Computed values

r²SCAN gives tetragonal Ti5Zn4Ga (P4/mmm, no. 123) a λ_dip (reflectance) of 470 nm and a reflectance at the dip of 48 %.
r²SCAN predicts that cubic ScMgRhCu (F-43m, no. 216) has a λ_dip (reflectance) of 540 nm and a reflectance at the dip of 42 %.